Calculated properties

monoclinic HfO₂(001) sandwiched between Ti₃AlC(001) electrodes, added Si atom (bonded to 4 O at 1.63 to 1.67 Å; 2.9 Å into the monoclinic HfO2(001) from the electrode's outer plane) at Si on Hf's site (2.9 Å into the monoclinic HfO2(001) from the electrode's outer plane) in a stack
functional: DFT-r2SCAN
remark: one small model of the interface; the stack's own moments are left out
ground-state Bader charge of Si: 3.31 e
number of screening electrons drawn onto the core-hole atom in states within roughly 1 eV of the Fermi energy: 0.05

4H-SiC in P63mc, Al on Si's site next to Cl on C's site, 4H polytype, charge -2, on the C site with 4 Si at 1.88 to 1.90 Å and the Si site with 4 C at 1.88 to 1.89 Å, atom: Si with 3 C at 1.85 Å and 3 Si at 2.47 to 2.49 Å, 2.6 Å from the defect
functional: DFT-r2SCAN
ground-state Bader charge of Si: 1.87 e
defect-induced change in the Bader charge on silicon: -0.86 e

a-SiO₂ with F coverage of 4.1 nm⁻², surface Si atom (bonded to 4 O, and to N of the adsorbate; 1.2 Å below the adsorbate-free surface's top heavy atom) beside intact adsorbed Hf(NEt2)4, surface coverage 0.69 nm⁻²
functional: r2SCAN on r2SCAN+rVV10 geometries
remark: one small patch, and a learned potential made the glass; the surface is metastable, as it has a lower form
ground-state Bader charge of Si: 3.20 e
q_Bader(Si) with the core hole (hole charge included): 3.24 e

pristine (0001) facet of β-phase Si₃N₄, Si atom (in H6NSi3; bonded to 2 H and N, and to N of the surface; Si-N 1.76 Å, Si-surface N 1.78 Å; one of 2 alike) of reacted trisilylamine (split into H6NSi3 (on N and Si) and 3 × H (on Si)), surface coverage 0.67 nm⁻²
functional: r2SCAN on r2SCAN+rVV10 geometries
remark: the surface is metastable, as it has a lower form; other products may be lower
ground-state Bader charge of Si: 2.84 e
q_Bader(Si) with the core hole (hole charge included): 2.37 e
Bader electron gain ΔN of the adsorbate in response to core ionization (overestimates the transferred charge): 0.44
full span of initial-state Si 2p3/2 XPS shifts within the set of like atoms (highest − lowest): 0.07 eV

adsorbate-free Cu (111) facet, Si atom (bonded to N and 3 C) of intact adsorbed SiMe3(NH2), surface coverage 1.14 nm⁻²
functional: r2SCAN on r2SCAN+rVV10 geometries
remark: the hole is probably overscreened in this small cell
q_Bader(Si) with the core hole (hole charge included): 2.10 e
Bader electron gain ΔN of the adsorbate in response to core ionization (overestimates the transferred charge): 0.36

aluminium nitride (AlN) in P6₃mc, (101̄0) cleavage through a layer of substitutional Si on Al sites, wurtzite, 1.62 Si atoms/nm² (1 per 4 primitive surface cells), charge-neutral supercell, cleavage across an interlayer spacing of 1.79 Å, both faces terminated by Al and N, Si in the bulk before cleavage
functional: DFT-r2SCAN
partial charge on silicon from Bader analysis: 3.02 e
d_min(Si-N): 1.78 Å
out-of-plane expansion at the sheet: -0.01 Å

clean amorphous Al₂O₃, Si atom (in C4H12NSi; bonded to N and 2 C, and to O of the surface) of reacted SiMe3(NMe2) (split into C4H12NSi (on Al and O) and CH3 (on Al)), surface coverage 0.90 nm⁻²
functional: r2SCAN on r2SCAN+rVV10 geometries
remark: one small patch, and a learned potential made the glass; other products may be lower
ground-state Bader charge of Si: 2.94 e
q_Bader(Si) with the core hole (hole charge included): 2.43 e
Bader electron gain ΔN of the adsorbate in response to core ionization (overestimates the transferred charge): 0.23

bare Rh(111), Si atom (bonded to O and 3 C) of intact adsorbed SiMe3(OH), coverage 1.01 per nm²
functional: r2SCAN on r2SCAN+rVV10 geometries
remark: the hole is probably overscreened in this small cell
q_Bader(Si) with the core hole (hole charge included): 2.18 e
Bader electron gain ΔN of the adsorbate in response to core ionization (overestimates the transferred charge): 0.35

hydroxylated monoclinic HfO2(-111), with 2.3 terminal OH, 2.3 bridging OH and 2.3 H2O per nm², Si atom (in C4H12NSi; bonded to 2 H and N, and to O of the surface) of the adsorbed product of the step O-H* + SiH2(NEt2)2 → O-SiH2(NEt2)* + HNEt2, coverage 0.76 per nm²
functional: r2SCAN on r2SCAN+rVV10 geometries
remark: the product may have lower forms
ground-state Bader charge of Si: 2.89 e
q_Bader(Si) with the core hole (hole charge included): 2.48 e
Bader electron gain ΔN of the adsorbate in response to core ionization (overestimates the transferred charge): 0.30

adsorbate-free Pd (111) facet, Si atom (in SiH; bonded to H, and to 3 Pd of the surface; one of 2 alike) of reacted Si2H6 (split into 2 × SiH (on Pd) and 4 × H (on Pd)), surface coverage 0.95 nm⁻²
functional: r2SCAN on r2SCAN+rVV10 geometries
remark: other products may be lower
ground-state Bader charge of Si: 1.77 e
q_Bader(Si) with the core hole (hole charge included): 0.54 e
Bader electron gain ΔN of the adsorbate in response to core ionization (overestimates the transferred charge): 1.86